A gadolinium-for-silicon substitution in hafnon (hafnium silicate) was studied in r2SCAN, where its Gd–O nearest-neighbour bond length for charge 0 equals 2.05 Å, its Gd displacement from the ideal lattice site, charge state 0 equals 0.61 Å, its Gd–O nearest-neighbour bond length for charge -1 equals 2.06 Å and its Gd displacement from the ideal lattice site, charge state -1 equals 0.55 Å. Within r2SCAN ΔSCF on r2SCAN+rVV10 geometries, a Br atom (bonded to Si) of intact adsorbed SiBr4 on clean Ir(111) surface (0.98 nm⁻² coverage) (remark: not checked against measurements; at best metastable, as a reacted form is lower; a charge-transfer final state, so the main line may lie higher) is found to have a Br 3d5/2 BE shift (after adding the work function of the surface without adsorbates, reference: Br attached to Si in SiBr4 vapor) of -2.26 eV and a Br 3d5/2 BE shift due to final-state effects, referenced to Br bound to Si in SiBr4 vapor (WF of the adsorbate-free surface added to the BE) of -2.23 eV. the reaction HCOOH* → HCO* + OH* on Ru(0001) precovered with 1.3 cod per nm² (1.59 nm² cell, cod: 1,5-cyclooctadiene) was studied in harmonic transition-state theory on r2SCAN+rVV10//rev-vdW-DF2 (remark: the same calculation in rev-vdW-DF2 missed its lab check on clean surfaces' barriers), where its log10 k_fwd (s⁻¹) at 200 °C equals 10.9, its log10 k_fwd (s⁻¹) at 300 °C equals 11.1, its log10 k_fwd (s⁻¹) at 400 °C equals 11.2 and its common logarithm of the rate constant of the back reaction in s⁻¹ per site, at 300 °C and unit coverages equals 5.8. Cl_ad on the S-terminated surface of free-standing monolayer WSSe (Janus 2H) was studied in r2SCAN+rVV10 with spin–orbit coupling (remark: such values missed their lab check), where its charge-state transition level (+1/0) referenced to the VBM equals -0.05 eV, its charge-state transition level (+1/0) under the CBM equals 1.63 eV, its (+1/0) charge transition level relative to the vacuum level equals -5.48 eV, its charge-state transition level (0/-1) referenced to the VBM equals 0.92 eV, its charge-state transition level (0/-1) under the CBM equals 0.66 eV and its (0/-1) charge transition level relative to the vacuum level equals -4.50 eV. Within r2SCAN, an O atom (bonded to 2 In, 1 Ga and 1 Zn; 3.53 Å from the defect) at an O vacancy with one H 4.3 Å away (charge -1; as H on metal; the missing O was bonded to 2 In and 2 Zn; the metals nearest to the vacant site are In at 1.7 Å, Zn at 1.9 Å, Zn at 2.0 Å, Zn at 2.6 Å and Zn at 3.3 Å) in amorphous 1:1:2 indium-gallium-zinc oxide (remark: such values missed their lab check; a learned potential made the glass; it may ionize in a larger cell; metals trap two of the electrons, and in HSE06 such forms are almost never as stable as charge +1; includes a lasting rearrangement of the glass) is found to have a ¹⁷O quadrupolar coupling constant C_Q of -3.82 MHz and a quadrupole asymmetry parameter η of 0.64. Within PBEsol, the band of the O-H stretch of OH bonded to Hf (the highest in wavenumber of 3 such; one mode per cell) at the reacting site before the step Hf-O-H* + Ti(OMe)4 → Hf-O-Ti(OMe)3* + MeOH (earlier: HfCl4 binds at O-H and loses Cl as HCl, then H2O replaces the grafted group's Cl with OH, releasing HCl (three times)) on Q³ α-cristobalite SiO2(101) surface (4.9 SiOH nm⁻²) (computational cell 1.6 nm² in area) is found to have a mean length of the bonds involved in the stretch of 0.964 Å. Within PBEsol, the band of the antisymmetric N-H stretch of weakly hydrogen-bonded NH2 bonded to Hf and Si (one mode per cell) at the reacting site after the step N-H* + HfCl4 → N-HfCl3* + HCl on amorphous Si3N4 surface terminated with 4.3 NH2 and 4.3 NH groups per nm² (computational cell 1.2 nm² in area) (remark: not checked against measurements; one small patch, and a learned potential made the glass; the product may have lower forms) is found to have an out-of-plane IR intensity per cell of 7.3 km/mol. The removal of one surface atom as GeCl2(g) on H-terminated Ge(100)-(2×1), one H per dimer atom, with 3.1 HCl per nm² adsorbed (periodic surface cell, 1.28 nm² in area) was studied in RPBE//r2SCAN+rVV10 (remark: not checked against measurements; a rebuilt layer, which a real surface needn't reach; an upper bound), where its E_rem, lowest value among the sites found, any ligands sourced from the surface equals 0.23 eV. Within HSE06 ΔSCF, an O atom (bonded to 2 Al at 1.78 to 1.92 Å and 2 Zn at 2.02 to 2.15 Å; 2.7 Å from the defect's centre; 0.2 Å into the amorphous Al2O3 from the interface) at an O vacancy with added F (charge +1; 2.1 Å into the amorphous Al2O3 from the interface) in a stack of amorphous InGaZn4O7 capped with amorphous Al2O3 (remark: atoms' shifts narrowly missed their lab check; one small model of the interface) is found to have a defect-induced shift in the O 1s binding energy of the same atom of 0.56 eV. A Hf atom (in a molecule with no bond to the surface; bonded to 4 O) of intact adsorbed Hf(OtBu)4 on hydroxylated α-Al2O3(0001), with 15.3 bridging OH per nm² (coverage 0.73 per nm²) was studied in r2SCAN ΔSCF on r2SCAN+rVV10 geometries (remark: not checked against measurements; less sure for a transition metal in a compound), where its core-level Hf 4f7/2 binding-energy shift (relative to Hf bonded to 4 O in gaseous Hf(OtBu)4) equals -0.50 eV, its initial-state part of the Hf 4f7/2 shift (relative to Hf bonded to 4 O in gaseous Hf(OtBu)4) equals 0.07 eV and its final-state (screening) part of the Hf 4f7/2 shift (relative to Hf bonded to 4 O in gaseous Hf(OtBu)4) equals -0.57 eV. Within HSE06, an iron-for-hafnium substitution in ordered Hf0.5Zr0.5O2 in #7 (polar orthorhombic phase, Hf and Zr in alternate (001) planes, charge +1, spin 5/2, about C1 symmetry, nucleus: Zr with 7 O at 2.03 to 2.25 Å, 3.31 Å from the atom with the most spin) (remark: a lower, rearranged state exists) is found to have a net unpaired spin inside the atomic Voronoi polyhedron of 0.003 electrons, a PAW-sphere s spin population of the atom of 0.002 electrons, a spin-up minus spin-down p occupation in the atom's PAW sphere of 0.001 electrons and an atomic d spin population ρd (PAW sphere) of 0.001 electrons. Al(CH3)3 on Al-precovered Mo(321) (5.4 Al/nm²) (slab area 1.11 × 10⁻¹⁴ cm² per cell) was studied in optB88-vdW//rev-vdW-DF2 (remark: the same calculation in rev-vdW-DF2 missed its lab check on clean surfaces; an adsorbed state may be short-lived; it may split as it lands), where its adsorption energy, with more negative values meaning stronger binding equals -1.52 eV and its change in adsorbate binding energy from the clean surface (positive = weakened, negative = strengthened) equals 0.85 eV. Within ωB97M-V//ωB97X-D3(BJ), the gas-phase dissociative ionization e⁻ + Fe(acac)3 → Fe(acac)2 + acac⁺ (rearranged) + 2 e⁻ (acac: acetylacetonato) (remark: not checked against measurements) is found to have a thermodynamic energy threshold E_thr at 0 K of 10.36 eV. An O atom (neighbours Ga at 1.80 Å (which has 4 O), Ga at 1.84 Å (4 O), Zn at 1.96 Å (4 O)) in non-crystalline Ga-Zn oxide of metal composition Ga:Zn = 1:1 (non-defective cell, melt-quench realization 5) was studied in LAK ΔSCF on r2SCAN geometries (remark: not checked against measurements; a learned potential made the glass), where its O 1s core-level shift (CLS) from the mean O binding energy in the pristine film equals -0.09 eV. C2H4 adsorbed on Al-terminated D023-ZrAl3(110) was studied in r2SCAN+rVV10//rev-vdW-DF2 (remark: the same calculation in rev-vdW-DF2 missed its lab check), where its adsorption energy, with more negative values meaning stronger binding equals -1.08 eV and its energy of formation from CH4(g) and H2(g) equals 1.54 eV. Within r2SCAN, a nitrogen-for-oxygen substitution in cubic indium(III) oxide (total magnetic moment 1 μB for q = 0 and 0 μB for q = -1) is found to have a mass-weighted displacement ΔQ between charge states 0 and -1 of 2.32 amu^½ Å and a maximum atomic displacement between charge states 0 and -1 of 0.18 Å. A Ga atom (bonded to 4 O at 1.83 to 1.88 Å) (the lower in coupling of 2 such) in amorphous In-Ga-Zn oxide (In:Ga:Zn = 2:3:1) (defect-free, quenched sample 5) was studied in r2SCAN (remark: such values missed their lab check; a learned potential made the glass), where its C_Q(⁷¹Ga) equals -15.0 MHz and its quadrupole asymmetry parameter η equals 0.66. An O atom (bonded to 1 In and 2 Ga at 1.84 to 2.07 Å) in amorphous In-Ga oxide (In:Ga = 1:5) (defect-free, quenched sample 7) was studied in HSE06 on r2SCAN geometries (remark: such values missed their lab check; a learned potential made the glass), where its ¹⁷O quadrupolar coupling constant C_Q equals 4.93 MHz. An In atom (bonded to 4 O at 2.02 to 2.08 Å; 2.1 Å from the defect's centre; 3.7 Å into the amorphous In2O3 from the interface) at an O vacancy with added 2 H (charge +4; 5.2 Å into the amorphous In2O3 from the interface) in a stack of amorphous HfO2 on amorphous In2O3 was studied in r2SCAN ΔSCF on HSE06 geometries (remark: atoms' shifts narrowly missed their lab check; one small model of the interface; includes a wider rearrangement of the stack; an unsure alignment; the passivant doesn't stay bonded at the defect), where its In 3d core-electron binding energy shift (ΔCEBE), zeroed at the interior average of the amorphous In2O3 film without the defect equals 0.29 eV. Within a collision-limit estimate on ωB97M(2)//PBE0-D3(BJ), the gas-phase reaction AlMe2(SiH3) → AlMe2 + SiH3 (remark: not checked against measurements) is found to have a log10 of an upper bound on the high-pressure rate constant in s⁻¹ at 200 °C of -15.1, a log10 of an upper bound on the high-pressure rate constant in s⁻¹ at 300 °C of -9.4 and a log10 of an upper bound on the high-pressure rate constant in s⁻¹ at 400 °C of -5.5. An O atom (bonded to 3 In and 1 Ga at 2.08 to 2.41 Å) in amorphous 3:1:1 indium-gallium-zinc oxide (non-defective cell, melt-quench realization 7) was studied in HSE06 on r2SCAN geometries (remark: such values missed their lab check; a learned potential made the glass), where its ¹⁷O quadrupolar coupling constant C_Q equals 0.84 MHz. a Si vacancy near the interface of HfO2/SiO2 on Si(110) (6.5 Å into the Si from interface 1, the upper (110) face of Si against SiO2, at a site bonded to 4 Si) was studied in HISS (remark: one site in one model; a nearby site is lower; a lower state of another sort isn't counted; a broken-symmetry spin state; the same calculation in HSE06 missed its lab check), where its defect level (+1/0) above EV of silicon equals 0.26 eV and its defect level (0/-1) above EV of silicon equals 1.08 eV. Within r2SCAN, Ga_i point defect near the interface of a-Al2O3 on a-InGa3Zn2O8 (a-InGa3Zn2O8, 1.8 Å from interface 1, bonding 4 O (charge +3) / 3 O + 1 Zn (charge +1)) (remark: one site in one model; includes a wider rearrangement of the stack; not converged with the cell's size; an unsure charge correction; its depth differs with its charge; the same calculation in HSE06 missed its lab check) is found to have a disproportionation energy U_eff for 2 D^q → D^(q+1) + D^(q−1), q = +2 of -0.98 eV. An O atom (bonded to 3 Hf at 2.09 to 2.19 Å; 3.1 Å from the defect's centre; 4.6 Å into the amorphous HfO2 from the interface) at an O vacancy (charge +2; 6.4 Å into the amorphous HfO2 from the interface) in a stack of a-HfO2 on monolayer WSe2 was studied in HSE06 ΔSCF on HSE06+D3(BJ) geometries (remark: atoms' shifts narrowly missed their lab check; one small model of the interface; includes a wider rearrangement of the stack; an unsure alignment; atoms move off their sites; the defect has rebonded away from its first site), where its defect-induced shift in the O 1s binding energy of the same atom equals 0.74 eV. Within HSE06 on r2SCAN geometries, a Zn atom (bonded to 4 O; 2.43 Å from the defect) at interstitial H (charge -1; as a hydroxyl; nearest metals Zn at 2.4 Å, Zn at 2.5 Å, In at 2.7 Å, In at 2.9 Å and In at 3.0 Å) in amorphous 2:1:2 indium-gallium-zinc oxide (remark: such values missed their lab check; a learned potential made the glass; it may ionize in a larger cell; metals trap two of the electrons, and in HSE06 such forms are almost never as stable as charge +1; includes a lasting rearrangement of the glass) is found to have a ⁶⁷Zn NQCC (C_Q) of 18.4 MHz. Within harmonic transition-state theory on rev-vdW-DF2, SiFCH3* → CH3* + SiF* on Pt(111) (remark: this method missed its lab check on barriers) is found to have a log10 k_fwd (s⁻¹) at 200 °C of 6.4, a log10 k_fwd (s⁻¹) at 300 °C of 7.4, a log10 k_fwd (s⁻¹) at 400 °C of 8.1 and a common logarithm of the rate constant of the back reaction in s⁻¹ per site, at 300 °C and unit coverages of 5.2. A phosphorus-for-carbon substitution paired with a vanadium-for-silicon substitution in 4H-silicon carbide in #186 (4H, q = 0, S = 1, kk configuration (quasi-cubic C and Si sites), C3v symmetry) was studied in DD-PBE0 on HSE06 geometries, where its N↑ − N↓ summed over all C atoms equals 0.12 electrons, its N↑ − N↓ summed over all P atoms equals 0.03 electrons, its N↑ − N↓ summed over all Si atoms equals 0.17 electrons and its N↑ − N↓ summed over all V atoms equals 1.69 electrons. gaseous RuH(Me-amd)2I(CO) (Me-amd: N,N'-dimethylacetamidinate) was studied in ωB97X-D3(BJ), where its dipole moment μ equals 5.91 D. Within harmonic transition-state theory on RPBE//rev-vdW-DF2, HCOOH* → HCOO* + H* on acac-precovered Rh(111) (1.9 acac/nm²) (1.57 nm² cell, acac: acetylacetonate) is found to have a log10 k_fwd (s⁻¹) at 200 °C of 10.5, a log10 k_fwd (s⁻¹) at 300 °C of 11.0, a log10 k_fwd (s⁻¹) at 400 °C of 11.3 and a common logarithm of the rate constant of the back reaction in s⁻¹ per site, at 300 °C and unit coverages of 8.8. A Ga atom (bonded to 4 O; to 5 O without the defect; 2.92 Å from the defect) at an O vacancy (charge 0; the missing O was bonded to 3 Ga; nearest metals Ga at 1.5 Å, In at 2.2 Å, Ga at 2.8 Å, Ga at 2.9 Å and Ga at 3.4 Å) in non-crystalline In-Ga oxide of metal composition In:Ga = 1:2 was studied in r2SCAN (remark: not checked against measurements; a learned potential made the glass; with the core hole its sign may differ), where its Ga 1s XPS binding energy shift (initial-state approximation) referenced to the mean of all Ga sites in the defect-free film equals 0.57 eV and its Ga 1s BE shift (initial state only, same atom, defective minus pristine) equals 0.20 eV. Within r2SCAN, an O atom (neighbours Ga at 1.85 Å (which has 4 O), Ga at 1.86 Å (5 O), Ga at 1.92 Å (5 O)) in non-crystalline Ga-Zn oxide of metal composition Ga:Zn = 5:1 (non-defective cell, melt-quench realization 5) (remark: not checked against measurements; a learned potential made the glass) is found to have an O 1s XPS binding energy shift (initial-state approximation) referenced to the mean of all O sites in the defect-free film of -0.29 eV. Within ωB97M-V//r2SCAN+rVV10, the reaction Cu* + PMe3(g) → Cu(PMe3)* at a top Cu atom (originally bonded to 3 Br) on (110) CuBr (periodic surface cell, 1.78 nm² in area) (remark: not checked against measurements; the whole slab distorted, so it may not be the real surface) is found to have a reaction energy of the ligand's uptake of -1.40 eV.